{"formula": "AsSbNP", "sg": "P3m1, no. 156", "xc": "r²SCAN", "calculated band gap [eV]": 0.00}
{"formula": "Sb2S3 (antimony(III) sulfide)", "case": "free-standing 2D crystal", "xc": "PBE0@PBE", "calculated band gap [eV]": 1.80}